Relaxed structures from a DFT study of these cases:
- a 2-atom Fe cluster on bare β-Si3N4(0001)
- a single Fe adatom on bare β-Si3N4(0001)
- a 3-atom Fe cluster on bare β-Si3N4(0001)
- a 4-atom Fe cluster on bare β-Si3N4(0001)
- a 5-atom Fe cluster on bare β-Si3N4(0001)
- a 6-atom Fe cluster on bare β-Si3N4(0001)

They can include metastable forms and reference structures, such as a clean host or a free molecule. Learned potentials proposed many of the starting structures, and made any amorphous part.

A slab (Fe5H18N60Si45, net moment 16 μB), relaxed in rev-vdW-DF2 with the first 60 atoms held:
128
Lattice="13.1581 0 0 -6.5791 11.3953 0 0 0 25.8" pbc="T T F"
H 10.907 0.976 2
H 6.859 1.36 2
H 1.971 1.461 2
H 4.328 4.775 2
H 0.28 5.159 2
H 8.55 5.26 2
H -2.251 8.573 2
H 6.859 8.957 2
H 1.971 9.058 2
H 4.547 1.866 2.36
H -0.658 2.726 2.36
H 9.269 3.005 2.36
H -2.032 5.664 2.36
H 5.922 6.525 2.36
H 2.69 6.803 2.36
H 4.547 9.463 2.36
H -0.657 10.323 2.36
H -3.889 10.601 2.36
N 8.772 0 3.197
Si 10.487 0.212 3.197
Si 7.731 1.379 3.197
Si 1.52 2.207 3.197
N -0.204 2.392 3.197
N 4.609 2.426 3.197
N 8.752 2.779 3.197
N 2.193 3.798 3.197
Si 3.908 4.011 3.197
Si 1.152 5.177 3.197
Si 8.099 6.006 3.197
N -1.97 6.225 3.197
N 6.376 6.19 3.197
N 2.173 6.577 3.197
N -4.386 7.597 3.197
Si -2.672 7.809 3.197
Si 7.731 8.975 3.197
Si 1.52 9.804 3.197
N -0.204 9.989 3.197
N 4.609 10.023 3.197
N -4.406 10.375 3.197
N 4.386 0 4.649
N 10.985 1.02 4.649
N 1.97 1.372 4.649
N 6.782 1.406 4.649
Si 5.059 1.591 4.649
Si -1.152 2.42 4.649
Si 9.251 3.586 4.649
N -2.193 3.798 4.649
N 4.406 4.818 4.649
N 0.203 5.205 4.649
N 8.549 5.171 4.649
Si -1.52 5.39 4.649
Si 5.427 6.218 4.649
Si 2.672 7.384 4.649
N 4.386 7.597 4.649
N -2.173 8.617 4.649
N 1.97 8.969 4.649
N 6.782 9.003 4.649
Si 5.059 9.188 4.649
Si -1.152 10.017 4.649
Si -3.908 11.183 4.649
N 8.776 0.017 6.147
Si 10.506 0.202 6.119
Si 7.743 1.413 6.091
Si 1.5 2.196 6.119
N -0.222 2.396 6.107
N 4.654 2.408 6.131
N 8.745 2.827 6.131
N 2.206 3.787 6.147
Si 3.931 3.983 6.091
Si 1.162 5.183 6.086
Si 8.063 6 6.091
N -1.924 6.232 6.12
N 6.337 6.16 6.131
N 2.144 6.614 6.12
N 8.755 7.592 6.147
Si -2.672 7.798 6.086
Si 7.73 8.998 6.119
Si 1.509 9.81 6.086
N -0.221 9.945 6.12
N 4.615 10.005 6.107
N -4.394 10.39 6.107
N 11.029 0.993 7.584
N 1.925 1.348 7.584
N 6.827 1.35 7.579
Si -1.18 2.473 7.585
N -2.209 3.836 7.609
N 4.335 4.808 7.579
N 0.226 5.086 7.563
N 8.576 5.237 7.579
N 4.361 7.565 7.608
N -2.287 8.657 7.563
N 2.061 9.048 7.563
Si 5.027 9.137 7.585
N 6.784 9.055 7.585
Si -3.847 11.181 7.585
N -2.153 11.39 7.609
Si 5.097 1.588 7.663
Si 9.235 3.62 7.663
Si -1.497 5.417 7.653
Si 5.406 6.188 7.663
Si 2.637 7.391 7.653
Si -1.14 9.984 7.653
Fe -0.001 0.001 8.45
Si 7.968 1.447 8.847
Si 3.848 3.771 8.848
Si 1.379 5.221 8.816
Si 7.921 6.178 8.847
Si -2.748 7.591 8.816
Si 1.368 9.979 8.816
N -0.203 2.315 8.984
N 4.674 10.062 8.984
N -4.472 10.413 8.984
N 4.608 2.366 9.082
N 8.805 2.808 9.082
N -1.928 6.224 9.069
N 6.324 6.222 9.082
N 2.153 6.614 9.069
N -0.226 9.953 9.069
Si 10.589 0.25 9.198
Si 1.501 2.099 9.198
Si 7.647 9.046 9.198
N 8.788 0.003 9.319
N 2.187 3.783 9.319
N 8.761 7.61 9.319
Fe 1.486 0.1 10.464
Fe 12.326 1.237 10.465
Fe 5.923 10.058 10.464
Fe -0.001 0.001 12.248

A slab (Fe6H18N60Si45, net moment 20 μB), relaxed in r2SCAN+rVV10 with the first 60 atoms held:
129
Lattice="13.1581 0 0 -6.5791 11.3953 0 0 0 25.8" pbc="T T F"
H 10.907 0.976 2
H 6.859 1.36 2
H 1.971 1.461 2
H 4.328 4.775 2
H 0.28 5.159 2
H 8.55 5.26 2
H -2.251 8.573 2
H 6.859 8.957 2
H 1.971 9.058 2
H 4.547 1.866 2.36
H -0.658 2.726 2.36
H 9.269 3.005 2.36
H -2.032 5.664 2.36
H 5.922 6.525 2.36
H 2.69 6.803 2.36
H 4.547 9.463 2.36
H -0.657 10.323 2.36
H -3.889 10.601 2.36
N 8.772 0 3.197
Si 10.487 0.212 3.197
Si 7.731 1.379 3.197
Si 1.52 2.207 3.197
N -0.204 2.392 3.197
N 4.609 2.426 3.197
N 8.752 2.779 3.197
N 2.193 3.798 3.197
Si 3.908 4.011 3.197
Si 1.152 5.177 3.197
Si 8.099 6.006 3.197
N -1.97 6.225 3.197
N 6.376 6.19 3.197
N 2.173 6.577 3.197
N -4.386 7.597 3.197
Si -2.672 7.809 3.197
Si 7.731 8.975 3.197
Si 1.52 9.804 3.197
N -0.204 9.989 3.197
N 4.609 10.023 3.197
N -4.406 10.375 3.197
N 4.386 0 4.649
N 10.985 1.02 4.649
N 1.97 1.372 4.649
N 6.782 1.406 4.649
Si 5.059 1.591 4.649
Si -1.152 2.42 4.649
Si 9.251 3.586 4.649
N -2.193 3.798 4.649
N 4.406 4.818 4.649
N 0.203 5.205 4.649
N 8.549 5.171 4.649
Si -1.52 5.39 4.649
Si 5.427 6.218 4.649
Si 2.672 7.384 4.649
N 4.386 7.597 4.649
N -2.173 8.617 4.649
N 1.97 8.969 4.649
N 6.782 9.003 4.649
Si 5.059 9.188 4.649
Si -1.152 10.017 4.649
Si -3.908 11.183 4.649
N 8.775 0.004 6.13
Si 10.513 0.182 6.104
Si 7.75 1.393 6.064
Si 1.51 2.206 6.106
N -0.218 2.399 6.08
N 4.651 2.413 6.111
N 8.738 2.826 6.127
N 2.201 3.792 6.116
Si 3.922 3.986 6.076
Si 1.182 5.197 6.084
Si 8.05 6.014 6.072
N -1.973 6.236 6.079
N 6.336 6.158 6.121
N 2.163 6.614 6.107
N 8.754 7.597 6.135
Si -2.692 7.815 6.073
Si 7.721 9.009 6.121
Si 1.503 9.795 6.08
N -0.227 9.942 6.114
N 4.634 10.003 6.112
N -4.391 10.39 6.107
N 10.968 1.032 7.536
N 6.825 1.372 7.538
Si -1.182 2.43 7.511
N 4.328 4.815 7.544
N 0.211 5.158 7.51
Si -1.477 5.43 7.517
N 2.045 9.024 7.545
N 1.954 1.391 7.563
Si 5.079 1.588 7.634
Si 9.207 3.638 7.618
N 10.936 3.834 7.638
N 8.565 5.244 7.567
Si 5.382 6.195 7.647
N 4.361 7.582 7.616
N -2.223 8.573 7.582
N 6.798 8.967 7.577
Si 5.057 9.155 7.609
Si -1.148 9.985 7.646
Si -3.872 11.208 7.584
N -2.159 11.386 7.575
Si 2.638 7.361 7.662
Si 7.949 1.389 8.779
Si 3.83 3.766 8.788
Si 7.877 6.203 8.806
Si -2.756 7.526 8.809
Si 1.383 9.967 8.78
N -0.208 2.651 8.898
N 4.654 2.402 9.031
Si 1.212 5.207 8.976
N -1.929 6.121 9.038
N 2.113 6.566 9.027
N -0.204 9.991 9.035
N 4.624 10.043 9.003
N -4.332 10.372 8.984
Si 10.644 0.254 9.106
Si 1.451 2.151 9.082
N 8.77 2.789 9.061
N 6.301 6.172 9.059
Si 7.688 9.116 9.101
N 8.803 0.003 9.26
N 2.201 3.765 9.256
N 8.762 7.594 9.291
Fe -1.167 4.242 9.768
Fe 1.354 0.036 10.309
Fe -0.773 1.476 10.381
Fe 10.253 2.465 10.414
Fe 5.916 10.228 10.396
Fe -1.309 3.279 11.932

A slab (Fe6H18N60Si45, net moment 20 μB), relaxed in r2SCAN+rVV10 with the first 60 atoms held:
129
Lattice="13.1581 0 0 -6.5791 11.3953 0 0 0 25.8" pbc="T T F"
H 10.907 0.976 2
H 6.859 1.36 2
H 1.971 1.461 2
H 4.328 4.775 2
H 0.28 5.159 2
H 8.55 5.26 2
H -2.251 8.573 2
H 6.859 8.957 2
H 1.971 9.058 2
H 4.547 1.866 2.36
H -0.658 2.726 2.36
H 9.269 3.005 2.36
H -2.032 5.664 2.36
H 5.922 6.525 2.36
H 2.69 6.803 2.36
H 4.547 9.463 2.36
H -0.657 10.323 2.36
H -3.889 10.601 2.36
N 8.772 0 3.197
Si 10.487 0.212 3.197
Si 7.731 1.379 3.197
Si 1.52 2.207 3.197
N -0.204 2.392 3.197
N 4.609 2.426 3.197
N 8.752 2.779 3.197
N 2.193 3.798 3.197
Si 3.908 4.011 3.197
Si 1.152 5.177 3.197
Si 8.099 6.006 3.197
N -1.97 6.225 3.197
N 6.376 6.19 3.197
N 2.173 6.577 3.197
N -4.386 7.597 3.197
Si -2.672 7.809 3.197
Si 7.731 8.975 3.197
Si 1.52 9.804 3.197
N -0.204 9.989 3.197
N 4.609 10.023 3.197
N -4.406 10.375 3.197
N 4.386 0 4.649
N 10.985 1.02 4.649
N 1.97 1.372 4.649
N 6.782 1.406 4.649
Si 5.059 1.591 4.649
Si -1.152 2.42 4.649
Si 9.251 3.586 4.649
N -2.193 3.798 4.649
N 4.406 4.818 4.649
N 0.203 5.205 4.649
N 8.549 5.171 4.649
Si -1.52 5.39 4.649
Si 5.427 6.218 4.649
Si 2.672 7.384 4.649
N 4.386 7.597 4.649
N -2.173 8.617 4.649
N 1.97 8.969 4.649
N 6.782 9.003 4.649
Si 5.059 9.188 4.649
Si -1.152 10.017 4.649
Si -3.908 11.183 4.649
Si 10.504 0.188 6.078
Si 7.747 1.367 6.053
Si 1.495 2.213 6.076
N -0.241 2.336 6.125
N 4.657 2.436 6.108
N 8.736 2.791 6.108
N 2.179 3.799 6.105
Si 3.905 3.998 6.098
Si 1.146 5.184 6.111
Si 8.111 6.027 6.085
N -1.952 6.192 6.117
N 6.38 6.192 6.089
N 2.17 6.589 6.078
N -4.363 7.614 6.116
Si -2.631 7.793 6.119
Si 7.774 9.005 6.064
Si 1.478 9.798 6.1
N -0.234 9.991 6.106
N 4.673 10.02 6.119
N -4.421 10.437 6.123
N 2.214 11.38 6.115
N 6.8 1.206 7.494
N 4.319 4.878 7.511
N 8.613 5.228 7.528
Si 5.428 6.183 7.541
Si 2.671 7.41 7.503
N 1.983 8.995 7.533
N 4.371 0.065 7.642
N 10.928 0.948 7.608
N 2.054 1.484 7.553
Si 5.096 1.639 7.625
Si 9.212 3.599 7.611
N 10.935 3.726 7.635
N 0.231 5.185 7.579
Si -1.518 5.322 7.599
N 4.421 7.61 7.618
N -2.199 8.636 7.56
N 6.85 8.919 7.552
Si 5.154 9.185 7.581
Si -1.191 10.061 7.598
Si -1.152 2.363 7.668
Si -3.922 11.247 7.65
Si 7.931 1.317 8.734
Si 1.376 2.454 8.778
Si -5.118 9.042 8.779
Si 3.839 11.275 8.82
N 2.289 6.608 8.95
N -0.209 2.357 9.046
N 4.973 2.678 8.966
N 8.444 2.855 8.974
N 6.42 6.044 8.967
Si 8.148 6.032 9.006
N -2.007 6.171 8.982
N -0.218 10.018 8.996
N -4.423 10.459 9.043
Si 3.986 4.073 9.077
Si 1.153 5.3 9.104
Si -2.518 7.796 9.089
Si 1.432 9.624 9.105
N 4.599 9.845 9.073
Fe 6.605 3.974 9.231
N 2.222 3.84 9.256
N -4.333 7.622 9.265
N 2.203 11.333 9.286
Fe 3.901 7.9 9.773
Fe -0.68 6.393 10.345
Fe 5.065 5.735 10.429
Fe 1.451 7.574 10.406
Fe -0.723 8.796 10.386

A slab (Fe6H18N60Si45, net moment 20 μB), relaxed in r2SCAN+rVV10 with the first 60 atoms held:
129
Lattice="13.1581 0 0 -6.5791 11.3953 0 0 0 25.8" pbc="T T F"
H 10.907 0.976 2
H 6.859 1.36 2
H 1.971 1.461 2
H 4.328 4.775 2
H 0.28 5.159 2
H 8.55 5.26 2
H -2.251 8.573 2
H 6.859 8.957 2
H 1.971 9.058 2
H 4.547 1.866 2.36
H -0.658 2.726 2.36
H 9.269 3.005 2.36
H -2.032 5.664 2.36
H 5.922 6.525 2.36
H 2.69 6.803 2.36
H 4.547 9.463 2.36
H -0.657 10.323 2.36
H -3.889 10.601 2.36
N 8.772 0 3.197
Si 10.487 0.212 3.197
Si 7.731 1.379 3.197
Si 1.52 2.207 3.197
N -0.204 2.392 3.197
N 4.609 2.426 3.197
N 8.752 2.779 3.197
N 2.193 3.798 3.197
Si 3.908 4.011 3.197
Si 1.152 5.177 3.197
Si 8.099 6.006 3.197
N -1.97 6.225 3.197
N 6.376 6.19 3.197
N 2.173 6.577 3.197
N -4.386 7.597 3.197
Si -2.672 7.809 3.197
Si 7.731 8.975 3.197
Si 1.52 9.804 3.197
N -0.204 9.989 3.197
N 4.609 10.023 3.197
N -4.406 10.375 3.197
N 4.386 0 4.649
N 10.985 1.02 4.649
N 1.97 1.372 4.649
N 6.782 1.406 4.649
Si 5.059 1.591 4.649
Si -1.152 2.42 4.649
Si 9.251 3.586 4.649
N -2.193 3.798 4.649
N 4.406 4.818 4.649
N 0.203 5.205 4.649
N 8.549 5.171 4.649
Si -1.52 5.39 4.649
Si 5.427 6.218 4.649
Si 2.672 7.384 4.649
N 4.386 7.597 4.649
N -2.173 8.617 4.649
N 1.97 8.969 4.649
N 6.782 9.003 4.649
Si 5.059 9.188 4.649
Si -1.152 10.017 4.649
Si -3.908 11.183 4.649
N 8.781 0.016 6.134
Si 10.52 0.204 6.121
Si 7.762 1.417 6.072
Si 1.48 2.2 6.104
N -0.233 2.382 6.112
N 4.657 2.414 6.127
N 8.743 2.829 6.121
N 2.195 3.794 6.13
Si 3.911 3.987 6.065
Si 1.152 5.196 6.081
Si 8.07 6.006 6.076
N -1.933 6.216 6.107
N 6.343 6.161 6.111
N 2.144 6.62 6.114
N 8.762 7.593 6.116
Si -2.67 7.773 6.084
Si 7.734 8.984 6.106
Si 1.535 9.819 6.073
N -0.192 9.986 6.078
N 4.613 10.003 6.107
N -4.392 10.384 6.079
N 1.989 1.381 7.536
N 4.354 4.798 7.539
N 0.213 5.111 7.544
N 8.585 5.24 7.544
N -2.219 8.634 7.508
Si -1.139 9.959 7.515
Si -3.884 11.204 7.509
N 4.431 0.007 7.638
N 10.946 1.025 7.577
N 6.838 1.355 7.567
Si 5.126 1.603 7.618
Si -1.181 2.44 7.608
Si 9.253 3.638 7.646
N -2.195 3.828 7.614
Si 5.415 6.202 7.634
Si 2.642 7.397 7.646
N 4.361 7.572 7.575
N 1.957 9.034 7.581
N 6.806 9.007 7.562
Si 5.063 9.144 7.584
Si -1.524 5.43 7.661
Si 8.014 1.471 8.805
Si 3.806 3.814 8.779
Si 1.361 5.212 8.78
Si 7.926 6.198 8.787
Si 1.317 10.02 8.807
N -4.18 10.252 8.898
N -0.196 2.372 9.002
N 6.334 6.165 9.031
N -1.951 6.284 9.026
N 2.175 6.574 9.033
Si -2.676 7.744 8.975
N -0.314 10.009 9.036
N 4.572 9.961 8.985
Si 10.634 0.178 9.101
Si 1.474 2.047 9.106
N 4.609 2.405 9.061
N 8.773 2.853 9.058
Si 7.715 9.065 9.082
N 8.775 0.01 9.291
N 2.179 3.767 9.26
N 8.739 7.609 9.255
Fe -2.32 10.29 9.765
Fe 5.936 10.206 10.311
Fe 12.485 1.159 10.397
Fe 3.595 1.28 10.419
Fe -4.92 11.335 10.373
Fe -3.094 10.888 11.933

A slab (Fe6H18N60Si45), relaxed in PBEsol with the first 60 atoms held:
129
Lattice="13.1581 0 0 -6.5791 11.3953 0 0 0 25.8" pbc="T T F"
H 10.907 0.976 2
H 6.859 1.36 2
H 1.971 1.461 2
H 4.328 4.775 2
H 0.28 5.159 2
H 8.55 5.26 2
H -2.251 8.573 2
H 6.859 8.957 2
H 1.971 9.058 2
H 4.547 1.866 2.36
H -0.658 2.726 2.36
H 9.269 3.005 2.36
H -2.032 5.664 2.36
H 5.922 6.525 2.36
H 2.69 6.803 2.36
H 4.547 9.463 2.36
H -0.657 10.323 2.36
H -3.889 10.601 2.36
N 8.772 0 3.197
Si 10.487 0.212 3.197
Si 7.731 1.379 3.197
Si 1.52 2.207 3.197
N -0.204 2.392 3.197
N 4.609 2.426 3.197
N 8.752 2.779 3.197
N 2.193 3.798 3.197
Si 3.908 4.011 3.197
Si 1.152 5.177 3.197
Si 8.099 6.006 3.197
N -1.97 6.225 3.197
N 6.376 6.19 3.197
N 2.173 6.577 3.197
N -4.386 7.597 3.197
Si -2.672 7.809 3.197
Si 7.731 8.975 3.197
Si 1.52 9.804 3.197
N -0.204 9.989 3.197
N 4.609 10.023 3.197
N -4.406 10.375 3.197
N 4.386 0 4.649
N 10.985 1.02 4.649
N 1.97 1.372 4.649
N 6.782 1.406 4.649
Si 5.059 1.591 4.649
Si -1.152 2.42 4.649
Si 9.251 3.586 4.649
N -2.193 3.798 4.649
N 4.406 4.818 4.649
N 0.203 5.205 4.649
N 8.549 5.171 4.649
Si -1.52 5.39 4.649
Si 5.427 6.218 4.649
Si 2.672 7.384 4.649
N 4.386 7.597 4.649
N -2.173 8.617 4.649
N 1.97 8.969 4.649
N 6.782 9.003 4.649
Si 5.059 9.188 4.649
Si -1.152 10.017 4.649
Si -3.908 11.183 4.649
Si 10.508 0.194 6.091
Si 7.746 1.363 6.061
Si 1.494 2.203 6.087
N -0.245 2.326 6.135
N 4.665 2.443 6.115
N 8.74 2.786 6.115
N 2.174 3.79 6.106
Si 3.897 3.998 6.096
Si 1.139 5.173 6.12
Si 8.119 6.032 6.087
N -1.947 6.193 6.127
N 6.385 6.195 6.088
N 2.165 6.582 6.078
N -4.359 7.62 6.131
Si -2.622 7.801 6.138
Si 7.774 9.008 6.073
Si 1.475 9.802 6.102
N -0.239 9.994 6.115
N 4.677 10.021 6.125
N -4.421 10.444 6.134
N 2.217 11.381 6.125
N 6.798 1.188 7.501
N 4.289 4.9 7.503
N 8.617 5.221 7.529
Si 5.425 6.179 7.533
Si 2.654 7.411 7.495
N 1.98 8.997 7.534
N 10.932 0.935 7.64
N 2.067 1.49 7.571
Si 5.107 1.669 7.645
Si 9.218 3.588 7.621
N 10.941 3.722 7.648
N 0.249 5.189 7.6
Si -1.506 5.326 7.618
N 4.418 7.608 7.617
N -2.205 8.649 7.585
N 6.849 8.908 7.565
Si 5.153 9.186 7.588
Si -1.191 10.077 7.619
N 4.374 0.089 7.673
Si -1.14 2.36 7.691
Si -3.919 11.242 7.671
Si 7.915 1.312 8.759
Si 1.392 2.491 8.786
Si -5.102 9.011 8.79
Si 3.816 11.244 8.841
N 5.069 2.754 8.977
N 8.418 2.872 8.997
Si 8.159 6.004 9.022
N 6.415 6.061 8.965
N -2.013 6.166 9.003
N 2.314 6.649 9
N -0.226 10.026 9.027
N -0.196 2.377 9.075
Si 4.017 4.116 9.086
Si -2.489 7.814 9.146
Si 1.421 9.586 9.119
N 4.553 9.784 9.099
N -4.407 10.438 9.067
Si 1.142 5.322 9.168
N 2.253 3.866 9.289
Fe 6.713 4.072 9.253
N -4.328 7.592 9.32
N 2.182 11.315 9.321
Fe 3.861 7.811 9.687
Fe -0.617 6.496 10.231
Fe 5.111 5.758 10.382
Fe 1.401 7.607 10.4
Fe -0.67 8.795 10.413

A slab (Fe6H18N60Si45, net moment 20 μB), relaxed in rev-vdW-DF2 with the first 60 atoms held:
129
Lattice="13.1581 0 0 -6.5791 11.3953 0 0 0 25.8" pbc="T T F"
H 10.907 0.976 2
H 6.859 1.36 2
H 1.971 1.461 2
H 4.328 4.775 2
H 0.28 5.159 2
H 8.55 5.26 2
H -2.251 8.573 2
H 6.859 8.957 2
H 1.971 9.058 2
H 4.547 1.866 2.36
H -0.658 2.726 2.36
H 9.269 3.005 2.36
H -2.032 5.664 2.36
H 5.922 6.525 2.36
H 2.69 6.803 2.36
H 4.547 9.463 2.36
H -0.657 10.323 2.36
H -3.889 10.601 2.36
N 8.772 0 3.197
Si 10.487 0.212 3.197
Si 7.731 1.379 3.197
Si 1.52 2.207 3.197
N -0.204 2.392 3.197
N 4.609 2.426 3.197
N 8.752 2.779 3.197
N 2.193 3.798 3.197
Si 3.908 4.011 3.197
Si 1.152 5.177 3.197
Si 8.099 6.006 3.197
N -1.97 6.225 3.197
N 6.376 6.19 3.197
N 2.173 6.577 3.197
N -4.386 7.597 3.197
Si -2.672 7.809 3.197
Si 7.731 8.975 3.197
Si 1.52 9.804 3.197
N -0.204 9.989 3.197
N 4.609 10.023 3.197
N -4.406 10.375 3.197
N 4.386 0 4.649
N 10.985 1.02 4.649
N 1.97 1.372 4.649
N 6.782 1.406 4.649
Si 5.059 1.591 4.649
Si -1.152 2.42 4.649
Si 9.251 3.586 4.649
N -2.193 3.798 4.649
N 4.406 4.818 4.649
N 0.203 5.205 4.649
N 8.549 5.171 4.649
Si -1.52 5.39 4.649
Si 5.427 6.218 4.649
Si 2.672 7.384 4.649
N 4.386 7.597 4.649
N -2.173 8.617 4.649
N 1.97 8.969 4.649
N 6.782 9.003 4.649
Si 5.059 9.188 4.649
Si -1.152 10.017 4.649
Si -3.908 11.183 4.649
Si 10.505 0.192 6.094
Si 7.744 1.363 6.069
Si 1.495 2.205 6.091
N -0.245 2.331 6.139
N 4.664 2.44 6.122
N 8.737 2.79 6.12
N 2.175 3.794 6.112
Si 3.901 4 6.105
Si 1.141 5.182 6.124
Si 8.115 6.028 6.093
N -1.949 6.192 6.131
N 6.379 6.191 6.098
N 2.167 6.59 6.09
N -4.361 7.617 6.129
Si -2.625 7.8 6.136
Si 7.771 9.008 6.078
Si 1.478 9.793 6.116
N -0.239 9.99 6.121
N 4.678 10.021 6.13
N -4.42 10.443 6.138
N 2.214 11.377 6.127
N 6.802 1.199 7.518
N 4.292 4.892 7.52
N 8.614 5.229 7.542
Si 5.422 6.179 7.55
Si 2.664 7.405 7.526
N 10.926 0.946 7.636
N 2.056 1.486 7.581
Si 9.216 3.594 7.626
N 0.239 5.192 7.606
Si -1.513 5.328 7.623
N 4.418 7.612 7.636
N -2.204 8.64 7.59
N 6.85 8.913 7.574
N 1.979 8.993 7.562
Si 5.152 9.192 7.603
Si -1.188 10.069 7.628
N 4.374 0.081 7.678
Si 5.106 1.665 7.658
Si -1.146 2.359 7.694
N 10.94 3.726 7.652
Si -3.922 11.242 7.679
Si 7.905 1.322 8.795
Si 1.383 2.459 8.82
Si -5.127 9.02 8.824
Si 3.838 11.28 8.873
N 5.047 2.734 9
N 8.446 2.871 9.016
Si 8.141 5.998 9.046
N 6.399 6.06 8.994
N -2.001 6.164 9.026
N 2.301 6.624 9.008
N -0.229 10.008 9.045
N -0.212 2.367 9.091
Si 4.009 4.104 9.107
Si -2.505 7.805 9.139
N 4.589 9.828 9.113
N -4.408 10.44 9.084
Si 1.139 5.314 9.155
Si 1.427 9.602 9.152
N 2.235 3.852 9.299
Fe 6.748 4.05 9.319
N -4.336 7.594 9.329
N 2.192 11.331 9.338
Fe 3.929 7.848 9.784
Fe -0.678 6.405 10.389
Fe -0.707 8.765 10.437
Fe 5.088 5.754 10.457
Fe 1.435 7.578 10.467

A slab (Fe6H18N60Si45, net moment 18 μB), relaxed in PBEsol with the first 60 atoms held:
129
Lattice="13.1581 0 0 -6.5791 11.3953 0 0 0 25.8" pbc="T T F"
H 10.907 0.976 2
H 6.859 1.36 2
H 1.971 1.461 2
H 4.328 4.775 2
H 0.28 5.159 2
H 8.55 5.26 2
H -2.251 8.573 2
H 6.859 8.957 2
H 1.971 9.058 2
H 4.547 1.866 2.36
H -0.658 2.726 2.36
H 9.269 3.005 2.36
H -2.032 5.664 2.36
H 5.922 6.525 2.36
H 2.69 6.803 2.36
H 4.547 9.463 2.36
H -0.657 10.323 2.36
H -3.889 10.601 2.36
N 8.772 0 3.197
Si 10.487 0.212 3.197
Si 7.731 1.379 3.197
Si 1.52 2.207 3.197
N -0.204 2.392 3.197
N 4.609 2.426 3.197
N 8.752 2.779 3.197
N 2.193 3.798 3.197
Si 3.908 4.011 3.197
Si 1.152 5.177 3.197
Si 8.099 6.006 3.197
N -1.97 6.225 3.197
N 6.376 6.19 3.197
N 2.173 6.577 3.197
N -4.386 7.597 3.197
Si -2.672 7.809 3.197
Si 7.731 8.975 3.197
Si 1.52 9.804 3.197
N -0.204 9.989 3.197
N 4.609 10.023 3.197
N -4.406 10.375 3.197
N 4.386 0 4.649
N 10.985 1.02 4.649
N 1.97 1.372 4.649
N 6.782 1.406 4.649
Si 5.059 1.591 4.649
Si -1.152 2.42 4.649
Si 9.251 3.586 4.649
N -2.193 3.798 4.649
N 4.406 4.818 4.649
N 0.203 5.205 4.649
N 8.549 5.171 4.649
Si -1.52 5.39 4.649
Si 5.427 6.218 4.649
Si 2.672 7.384 4.649
N 4.386 7.597 4.649
N -2.173 8.617 4.649
N 1.97 8.969 4.649
N 6.782 9.003 4.649
Si 5.059 9.188 4.649
Si -1.152 10.017 4.649
Si -3.908 11.183 4.649
N 8.781 0.012 6.144
Si 10.516 0.207 6.125
Si 7.76 1.414 6.08
Si 1.483 2.202 6.106
N -0.234 2.382 6.121
N 4.663 2.421 6.132
N 8.744 2.829 6.129
N 2.196 3.797 6.144
Si 3.914 3.993 6.077
Si 1.146 5.195 6.09
Si 8.071 6.002 6.084
N -1.935 6.212 6.112
N 6.34 6.16 6.12
N 2.14 6.622 6.123
N 8.76 7.591 6.127
Si -2.67 7.772 6.084
Si 7.729 8.98 6.117
Si 1.537 9.813 6.086
N -0.188 9.988 6.085
N 4.616 10.003 6.12
N -4.394 10.378 6.074
N 1.997 1.376 7.532
N -2.207 8.634 7.498
Si -1.137 9.966 7.529
Si -3.866 11.202 7.495
N 4.442 0.016 7.626
N 10.93 1.035 7.579
N 6.842 1.351 7.58
Si 5.128 1.614 7.63
Si -1.183 2.438 7.619
N -2.192 3.832 7.638
N 4.359 4.795 7.563
N 0.2 5.094 7.555
N 8.593 5.239 7.555
N 4.358 7.576 7.592
N 1.945 9.028 7.608
N 6.812 9.01 7.591
Si 5.065 9.15 7.604
Si 9.253 3.631 7.661
Si -1.535 5.445 7.679
Si 5.421 6.206 7.653
Si 2.636 7.385 7.663
Si 8.027 1.473 8.819
Si 3.788 3.799 8.8
Si 1.359 5.183 8.79
Si 7.939 6.21 8.8
Si 1.309 10.036 8.832
N -4.125 10.222 8.867
N -0.211 2.304 9.034
N -1.953 6.307 9.049
Si -2.667 7.787 8.991
N 4.561 9.966 9.023
Si 10.663 0.216 9.126
Si 1.48 1.989 9.121
N 4.604 2.386 9.094
N 8.779 2.863 9.092
N 6.339 6.19 9.058
N 2.193 6.542 9.056
Si 7.745 9.074 9.114
N -0.337 10.014 9.084
N 8.788 0.017 9.33
N 2.155 3.727 9.289
N 8.753 7.615 9.293
Fe -2.32 10.254 9.753
Fe -0.546 0.988 10.313
Fe 3.539 1.208 10.349
Fe 5.942 10.153 10.263
Fe -4.95 11.247 10.307
Fe -3.284 10.799 11.824
